First-principles data

Al(110) surface carrying 4.4 adsorbed oxygen atoms per nm², with no termination before adsorption, reaction O(g) → O(surface), cell area 0.90 nm² by RPBE//r2SCAN+rVV10 (remark: r2SCAN+rVV10 missed its lab check; a rebuilt layer, which a real surface needn't reach) → mean differential reaction energy over the range from zero to this coverage -6.84 eV
iridium (Fm-3m, no. 225), S_i defect by PBEsol + defect scattering theory (remark: spin-orbit coupling would change it) → residual resistivity per atomic percent in the dilute limit 4.91 μΩ cm per at.%
amorphous InGaZnO4, Ga atom (bonded to 4 O; 2.48 Å from the defect) at interstitial H (charge -1; as a hydroxyl; nearest metals Ga at 2.5 Å, Ga at 2.7 Å, In at 2.7 Å, Zn at 2.7 Å and Ga at 2.8 Å) by DFT (r2SCAN) (remark: such values missed their lab check; a learned potential made the glass; it may ionize in a larger cell; metals trap two of the electrons, and in HSE06 such forms are almost never as stable as charge +1; includes a lasting rearrangement of the glass) → gallium-71 quadrupolar coupling C_Q 18.3 MHz, electric-field-gradient (EFG) asymmetry η 0.78
amorphous HfO2 with 6.7×10¹⁴ OH/cm², reaction O-[C3H9Si]* + Hf(NEtMe)4 → O-Hf(NEtMe)3* + [C3H9Si]NEtMe (Hf(NEtMe)4 = tetrakis(ethylmethylamido)hafnium) at a full inhibitor layer of (dimethylamino)trimethylsilane (bound by SiMe3(NMe2) + H* → SiC3H9* + C2H7N; 2.5 per nm²), less one molecule per cell,, 1.19 nm² supercell, gas pressure 10 Pa by transition-state theory on ωB97M-V//r2SCAN+rVV10 (remark: not checked against measurements; crowded by its periodic images; one patch of a glass that a learned potential made; other bonds change too; with estimated vibrations) → log10(net TOF / s⁻¹) at 150 °C, without competing reactions -8.6, log10(net TOF / s⁻¹) at 250 °C, without competing reactions -8.6, log10(net TOF / s⁻¹) at 350 °C, without competing reactions -8.6
interstitial O atom at the 48.9° asymmetric Σ51 grain boundary (1 -4 0)/(-10 -2 7) of bcc Mo, number 3 of 121 candidate sites, most stable first, ranked by a machine-learned force field, solute areal density 0.81 nm⁻² by DFT (r2SCAN) (remark: the solute changed the boundary's structure) → nearest-neighbor O-Mo distance (shortest) 2.00 Å, net Bader charge of the O solute atom -1.22 e, volume of the O solute's Voronoi cell 12.3 Å3
gaseous SbOCl3⁻, doublet, anion of: trichlorooxoantimony by ωB97X-D3(BJ) → interatomic distance d(Sb-O) 1.811 Å, minimum center–ligand bond length r(Sb–Cl) 2.383 Å, largest Sb–Cl separation between centre and ligand 2.507 Å, minimum Cl-Sb-Cl angle 95 °, max. bond angle Cl-Sb-Cl 136 °, smallest angle subtended at antimony by its chlorine and oxygen neighbours 107 °
a-Ga2O3, O atom (neighbours Ga at 1.82 Å (which has 3 O), Ga at 1.88 Å (4 O), Ga at 2.09 Å (6 O); 3.05 Å from the defect) at interstitial H (charge 0; as a hydroxyl; nearest metals Ga at 2.1 Å, Ga at 2.4 Å, Ga at 2.6 Å, Ga at 2.9 Å and Ga at 3.4 Å) by LAK on r2SCAN geometries (remark: a learned potential made the glass; this form is never the stable one in HSE06) → l = 0 component of the spin population in the atom's PAW augmentation sphere 0.008 electrons, α minus β p-electron population in the atom's PAW sphere 0.080 electrons
amorphous Al2O3 with 7.2 OH per nm², reaction O-[C3H9Si]* + MoO2Cl2 → O-MoOCl2(O[C3H9Si])* at a full inhibitor layer of (dimethylamino)trimethylsilane (bound by SiMe3(NMe2) + H* → SiC3H9* + C2H7N; 2.7 per nm²), less one molecule per cell,, 1.11 nm² cell by ωB97M-V//r2SCAN+rVV10 (remark: not checked against measurements; from a constrained structure, not a true saddle; one patch of a glass that a learned potential made; the slab has a lower form) → transition-state energy referenced to the reactants at infinite separation 0.22 eV, E_TS − E_IS, with the adsorbed state as initial state (IS) 1.65 eV
amorphous SiO2 with 1.4 free OH per nm², recoil ejection of H from the surface, kick along the outward normal to the H atom, which has 1 H-O bond to the surface and is outermost, 1.45 nm² cell at 0 K, one trajectory after a recoil of 7.391 eV by r2SCAN molecular dynamics (remark: a learned potential made the glass) → sphere-integrated magnetic moment on the H after 1.45 fs 0.00 μ_B, sphere-integrated magnetic moment on the H after 3.06 fs 0.00 μ_B, sphere-integrated magnetic moment on the H after 5.01 fs 0.00 μ_B, sphere-integrated magnetic moment on the H after 8.22 fs 0.31 μ_B, sphere-integrated magnetic moment on the H after 13.77 fs 0.37 μ_B
amorphous InGaO_x (In/Ga = 1/1), In atom (bonded to 6 O; 3.87 Å from the defect) at an O vacancy (charge +2; the missing O was bonded to 2 In and 1 Ga; nearest metals Ga at 2.5 Å, In at 2.5 Å, In at 2.6 Å, Ga at 2.7 Å and In at 3.4 Å) by LAK on r2SCAN geometries (remark: such values missed their lab check, which had only other elements; a learned potential made the glass) → ¹¹⁵In C_Q 93 MHz
2H-molybdenum(IV) telluride (P63/mmc, no. 194), Cl_i defect by DD-RSH-CAM (remark: a lower state may be missing; this method missed its lab check) → (+/-) level relative to the valence band maximum 0.30 eV, (+/-) level's depth below the conduction band minimum 0.84 eV
the reaction NHNH* → NHN* + H* on Mo/N-terminated β-Mo2N(001) by harmonic transition-state theory on optB88-vdW//rev-vdW-DF2 (remark: the same calculation in rev-vdW-DF2 missed its lab check on barriers) → base-10 logarithm of the forward reaction rate constant in s⁻¹ at 200 °C 3.0, base-10 logarithm of the forward reaction rate constant in s⁻¹ at 300 °C 4.8, base-10 logarithm of the forward reaction rate constant in s⁻¹ at 400 °C 6.1, log10(k_rev/s⁻¹) at 300 °C, per site at unit coverages 2.7, log10 of the reactive sticking coefficient at 300 °C 0.0